Simulation summary

| Formula | Symmetry | Method | Remark | Elastic constant C33 [GPa] | Elastic constant C44 [GPa] | Elastic constant C66 [GPa] | measured |
|---|---|---|---|---|---|---|---|
| ZnSO4·7H2O | P212121 | r2SCAN0 | - | 36.4 | 11.9 | 19.5 | - |
| γ-germanium nitride | - | r2SCAN | - | 398 | 240 | 240 | - |
| NaMnF3 | Pnma | PBEsol | - | 92.2 | 20.9 | 25.8 | - |
| AlN<sub>3</sub>Ti<sub>4</sub> | P6<sub>3</sub>/mmc | BLYP | - | 334 | 139 | 140 | - |
| C<sub>2</sub>CaK<sub>2</sub>O<sub>6</sub> | R-3m | BEEF-vdW | - | 46.8 | 12.7 | 38.2 | - |
| PrRu4P12 (praseodymium ruthenium phosphide) | No. 204 | r2SCAN+D4 | - | 326 | 114 | 114 | - |
| AlC<sub>3</sub>Nb<sub>4</sub> | P6<sub>3</sub>/mmc | optB88-vdW | - | 339 | 157 | 148 | - |
| Be<sub>3</sub>Mn<sub>4</sub>O<sub>12</sub>SSi<sub>3</sub> | P-43n | r2SCAN+D3 | D3 may have made this false | 172 | 54.3 | 54.3 | - |
| half-Heusler hafnium nickel tin | - | revPBE | - | 228 | 71.0 | 71.0 | - |
| ilmenite magnesium titanate | - | PBE+D3 | - | 265 | 80.5 | 92.6 | - |
| dinickel silicide (Ni<sub>2</sub>Si) | Pnma | r2SCAN0 | - | 406 | 93.2 | 123 | - |
| rock salt lead sulfide | - | optB86b-vdW | - | 143 | 19.1 | 19.1 | C44 25 GPa (galena, single crystal, 298 K) |